Simulation summary

KCdZn2(BO3)2F(10-10) in P-31c, Zn2F (out of Zn2B2O2F) termination above 2 O, B2O2 (out of Zn2B2O2F) and 2 O / r²SCAN / energy of occupied surface states above the valence band maximum 0.36 eV / isotropic surface stress f (tensile positive) 0.6 N/m
Ca2VO4(010) in Pbam, CaO termination above O / r²SCAN+U / energy of occupied surface states above the valence band maximum 0.13 eV / isotropic surface stress f (tensile positive) -0.3 N/m
Rb2CoF4(100) in I4/mmm, Rb2CoF4 termination above Rb2CoF4 / r²SCAN+U / energy of occupied surface states above the valence band maximum 0.11 eV / isotropic surface stress f (tensile positive) 0.7 N/m
changchengite (BiIrS), (100)-oriented surface, BiS termination above Ir / r²SCAN / energy of occupied surface states above the valence band maximum 0.26 eV / unoccupied surface-state position below the conduction band edge 0.27 eV / isotropic surface stress f (tensile positive) 0.1 N/m